First-principles data

* LiNbO3-type lithium osmate (#161): PBE density of states within about 0.2 eV of the Fermi level 0.565 states/eV per atom
* fcc niobium dihydride: PW91 density of states within about 0.2 eV of the Fermi level 0.325 states/eV per atom, mean Fermi velocity 5.506 10⁵ m/s
* fluorite-type PtIn2: r2SCAN density of states within about 0.2 eV of the Fermi level 0.363 states/eV per atom, mean Fermi velocity 11.87 10⁵ m/s, Drude plasma energy (mean over directions) 7.988 eV, resistivity times mean free path, ρλ (mean over directions) 9.471 10⁻¹⁶ Ω m²
* W2IrCu (#25): WC density of states within about 0.2 eV of the Fermi level 0.650 states/eV per atom, mean Fermi velocity 4.002 10⁵ m/s